First-principles data

PET-OMat-S (machine-learned potential) predicts that SnCd5S3TeSe2 in Cm has a formation energy per atom of -0.44 eV/atom.

r²SCAN predicts that TaWV2GeSi in Pm, #6 has a formation energy per atom of -0.35 eV/atom.

optPBE-vdW gives HfPt2Se6 in C2/m a formation energy per atom of -0.67 eV/atom.

PBEsol gives MgFe6As4 in P-6m2, #187 a formation energy per atom of -0.23 eV/atom.